Computed values

According to GGA-PBEsol, Zn3BeTe2S2 (Cmm2, #35) (remark: doubtful) has a hole mass (harmonic mean over directions) of 0.310 m_e.
At the r²SCAN level, K4Cs2I5Br (Amm2, #38) shows a hole mass (harmonic mean over directions) of 1.276 m_e and an energy of mixing from CsK2Br3 and CsK2I3 in the I4/mmm structure of 9.989 meV/atom.
At the WC level, Al4GaInP6 (P1, #1) shows a hole mass (harmonic mean over directions) of 0.300 m_e.
At the TM level, Pt4SeS7 (Pm) shows a hole mass (harmonic mean over directions) of 0.965 m_e.
According to r2SCAN+D4, a free-standing 2D crystal of CaPS3 (R-3, #148) (2 layers) has a hole mass (harmonic mean over directions) of 2.454 m_e.
At the r2SCAN+rVV10 level, ZnAgPO4 (I-4, #82) (remark: doubtful) shows a hole mass (harmonic mean over directions) of 4.221 m_e.
According to r2SCAN+D3(BJ), Mo3S5Te (Cm, #8) has a hole mass (harmonic mean over directions) of 0.879 m_e.
At the HSE level, chalcopyrite ZnGeSb2 (I-42d, #122) shows a hole mass (harmonic mean over directions) of 0.071 m_e.
According to GGA-PBEsol, PtK2TeSe (C2/m, #12) has a hole mass (harmonic mean over directions) of 1.390 m_e and an energy of mixing from K2PtTe2 and K2PtSe2 in the Immm structure of 14.34 meV/atom.
At the r²SCAN level, ZnBeTe2 (Pna2_1, #33) shows a hole mass (harmonic mean over directions) of 0.343 m_e.
According to HSE, Mn2GeBr6 (C2/m, #12) (remark: doubtful: differences from other cells or methods may come from unequal k-meshes, smearings or other settings) has a hole mass (harmonic mean over directions) of 1.052 m_e.
At the SCAN+rVV10 level, AlInS2Se (Cmc2_1, #36) shows a hole mass (harmonic mean over directions) of 0.903 m_e.